Simulation summary

According to DFT-HSE06, Ga_Hg in tetragonal AgCuHgSiSe₄ (space group I4̄, #82) (1 in 4) (remark: doubtful: it includes the strain energy of another functional's geometry) has a substitution energy E_sub of 0.25 eV.